Calculated properties

At the MS-PBEl level, La2PdCuSb2O2 in P-4m2 shows a N(E) within ~0.2 eV of E_F of 0.444 states/eV per atom.
According to DFT (LDA), PdAu in R-3m has a N(E) within ~0.2 eV of E_F of 0.654 states/eV per atom and a Fermi-surface average of v_F of 5.108 10⁵ m/s.
According to rSCAN, Sc₂SbBi in No. 166 has a N(E) within ~0.2 eV of E_F of 0.163 states/eV per atom and a Fermi-surface average of v_F of 6.554 10⁵ m/s.
According to HISS, LaAu₄Al₃ in No. 123 has a N(E) within ~0.2 eV of E_F of 0.458 states/eV per atom.
At the DFT (LDA) level, Ga5N2P2Sb in I-4m2 (remark: doubtful) shows a N(E) within ~0.2 eV of E_F of 0.110 states/eV per atom.
At the DFT-HSE06 level, HfFeIr₂ in No. 123 (remark: doubtful: the cell isn't fully relaxed) shows a N(E) within ~0.2 eV of E_F of 0.323 states/eV per atom, a near-E_F spin polarization of -76.14 %, a G_VRH of 29.94 GPa, a modulus of elasticity (Hill average) of 86.05 GPa, a c11 of 227.3 GPa and a c12 of 225.6 GPa.
According to WC, α-WB has a N(E) within ~0.2 eV of E_F of 0.298 states/eV per atom.
At the DFT (LDA) level, YNiAl₄Ga₂ in No. 166 shows a N(E) within ~0.2 eV of E_F of 0.428 states/eV per atom.
At the rev-vdW-DF2 level, Ti₃S₃Se₂Te in No. 156 shows a N(E) within ~0.2 eV of E_F of 0.699 states/eV per atom.
According to SCAN+rVV10, NbCr₃C₄ in No. 221 ((001)-plane biaxial strain: -3%, cell clamped out of plane) has a N(E) within ~0.2 eV of E_F of 0.569 states/eV per atom, a near-E_F spin polarization of 71.48 % and a maximum site-projected spin moment of 2.263 Bohr magnetons.
According to DFT (LDA), Ru4PtNi in P3m1 has a N(E) within ~0.2 eV of E_F of 1.015 states/eV per atom.
At the DFT-PBEsol level, Pd₂PtC₂ in No. 5 ((010) plane strained biaxially by -3%) shows a N(E) within ~0.2 eV of E_F of 0.405 states/eV per atom, a strain energy E_s of 13.65 meV per atom and a mean biaxial stress (tension positive) of -6.429 GPa.
At the DFT-PBEsol level, LaZn₄ in No. 63 (+3.6% [001]/[100] shear strain) shows a N(E) within ~0.2 eV of E_F of 0.616 states/eV per atom, a strain energy E_s of 3.895 meV per atom and a shear stress of 1.794 GPa.
At the HISS level, Y3IrAl3SnGe in P-6 shows a N(E) within ~0.2 eV of E_F of 0.198 states/eV per atom.
At the DFT-PBEsol level, Ir2Rh3Ag in P3m1 shows a N(E) within ~0.2 eV of E_F of 1.228 states/eV per atom.
At the SOGGA level, D022 Pd₃In shows a N(E) within ~0.2 eV of E_F of 0.454 states/eV per atom and a Fermi-surface average of v_F of 5.775 10⁵ m/s.
At the r²SCAN+rVV10 level, WCo₄Al₅ in No. 123 (remark: doubtful: the cells may be in different spin or electronic states, so their differences needn't come from the stated change) shows a N(E) within ~0.2 eV of E_F of 0.331 states/eV per atom.
At the DFT-HSE06 level, In₂B₂As₃Sb in No. 42 (at p = 2 GPa) shows a N(E) within ~0.2 eV of E_F of 0.009 states/eV per atom.
According to SOGGA, PbZnS2 in P4/mmm (on the lattice of PbZnSe2) has a N(E) within ~0.2 eV of E_F of 0.207 states/eV per atom and a Fermi-surface average of v_F of 6.747 10⁵ m/s.
According to mBEEF, Cu₂Te in No. 63 ((010) plane strained biaxially by -2%) has a N(E) within ~0.2 eV of E_F of 0.432 states/eV per atom.
According to DFT-HSE06, CaPd2GeSi in P4/nmm has a N(E) within ~0.2 eV of E_F of 0.365 states/eV per atom.
At the DFT-r2SCAN level, AuAgCl₅ in No. 12 (remark: doubtful: the cells may differ in a second way, such as a distortion that only some of them made, so their differences needn't come from the stated change) shows a N(E) within ~0.2 eV of E_F of 0.143 states/eV per atom.
According to PBEsol+D3(BJ), Au₄Ag₂Cd₃ in No. 12 ((010) plane strained biaxially by -1.6%) has a N(E) within ~0.2 eV of E_F of 0.306 states/eV per atom.
According to vdW-DF-cx, Sc5Co4Sb in P4/mmm has a N(E) within ~0.2 eV of E_F of 0.510 states/eV per atom, a near-E_F spin polarization of 3.38 % and a maximum site-projected spin moment of 0.330 Bohr magnetons.